Simulation summary

BaAu2InBi (space group I-4m2)
functional: r2SCAN+D3(BJ)-ATM+SOC
D(E) averaged from about 0.2 eV below to about 0.2 eV above EF: 0.481 states/eV per atom

Nb6WIr (space group Amm2), Sn substitutional on Nb (Sn_Nb) (site 2 of 4), 8.33% Sn
functional: DFT-PBEsol
D(E) averaged from about 0.4 eV below to about 0.4 eV above EF: 0.756 states/eV per atom

Sc2AgGa (space group P4/mmm)
functional: DFT-PBEsol
cell volume per atom: 19 A^3/atom

Ti5TaIr2 (space group P-4m2), Ni substitutional on Ir (Ni_Ir), 1 in 8
functional: DFT-r2SCAN
unit cell dimension a: 5.008 Å
lattice constant c: 5.016 Å
mean distance between the dopant and its 12 nearest neighbours: 2.795 Å
per-atom volume change ΔV/V0: -0.501 %

(110)-oriented SrMg3La2 surface (space group P4/mmm), 8.4 Å film
functional: DFT-HSE06
remark: doubtful
D(E) averaged from about 0.2 eV below to about 0.2 eV above EF: 0.874 states/eV per atom

(110)-oriented ZrIrCoZn surface (space group F-43m), 6.5 Å film
functional: DFT-r2SCAN
average distance from each atom to its closest neighbor: 2.563 Å
slab thickness between the outermost nuclei: 4.618 Å
minimum distance between any two atoms: 2.445 Å

La2IrRh2Hg (space group C2/m)
functional: DFT (LDA)
calculated electronic band gap: 0.0 eV

NiZnAs (space group P4/nmm)
functional: DFT-PBEsol
bulk elastic modulus: 120 GPa

HgGeSe (space group P3m1), (11-20) surface, 9.8 Å film
functional: MS0
electron affinity: 3.9 eV

(11-20)-oriented CoPt3Ni3 surface (space group R3m), 4.0 Å film
functional: DFT-r2SCAN
calculated electronic band gap: 0.0 eV

wolframite-type scandium tantalate, H substitutional on O (H_O) (next to 2 Sc and 1 Ta), 1 in 16
functional: DFT-HSE06
calculated largest eigenvalue gap in the neighborhood of the Fermi level: 3.897 eV
calculated E_gap (HOMO-LUMO): 1.577 eV
total magnetic moment per cell: 1 Bohr magnetons

(110)-oriented PbSn2S2Se surface (space group Cmc2_1), 17.0 Å film
functional: LAK
remark: doubtful: the cells may differ in a second way, such as a distortion that only some of them made, so their differences needn't come from the stated change
calculated electronic band gap: 1.5 eV

Mg3ZnO4 (space group P-43m), P substitutional on O (P_O), 1 in 16
functional: r2SCAN+D3(BJ)
total magnetic moment per cell: 1 Bohr magnetons
maximum local spin moment: 0.333 Bohr magnetons

silicon diselenide (space group C2/m), Sn substitutional on Se (Sn_Se), 1 in 24
functional: HSE06+D3
unit cell dimension a: 5.567 Å
b lattice parameter: 11.05 Å
lattice constant c: 5.881 Å
mean distance between the dopant and its 2 nearest neighbours: 2.678 Å
per-atom volume change ΔV/V0: -0.001 %

CaScCu2Ge2 (space group P-3m1)
functional: DFT-PBEsol
bulk elastic modulus: 79 GPa

Ni2ZnSn2Pb2 (space group Cm)
functional: HISS
calculated electronic band gap: 0.0 eV

(001)-oriented Sn2HgBi2 surface (space group P-1), 11.5 Å film
functional: optB86b-vdW
remark: doubtful: it includes the strain energy of another functional's geometry
surface energy: 0.6 J/m^2

TaRuFeAl (space group F-43m)
functional: HISS
electron effective mass m*: 0.25 mₑ

Sn5STe4 (space group R-3m)
functional: DFT-PBEsol
remark: without LO-TO splitting
ω_max(Γ): 184 cm^-1

VPd5As (space group P4/mmm), neutral Pd vacancy (Vac_Pd) (12-fold site), 28-atom cell, from the pure elements
functional: r2SCAN+rVV10
defect formation energy: 2.2 eV

NbW2 (space group P-3m1), neutral W vacancy (V_W) (next to 3 Nb and 5 W), 36-atom cell, Nb-rich
functional: DFT-HSE06
remark: doubtful: it includes the strain energy of another functional's geometry
defect formation energy: 4.6 eV

MgZr3Pt2PdAl2 (space group Amm2), (110) surface, 3.5 Å film
functional: optPBE-vdW
remark: doubtful: it includes the strain energy of another functional's geometry
surface energy: 1.7 J/m^2

Hf3TiC4 (space group Pmmm)
functional: DFT-PBEsol
D(E) averaged from about 0.4 eV below to about 0.4 eV above EF: 0.151 states/eV per atom

(001)-oriented CuGaOS surface (space group P2_1/c), 8.8 Å film
functional: r2SCAN+SOC
electron affinity: 3.8 eV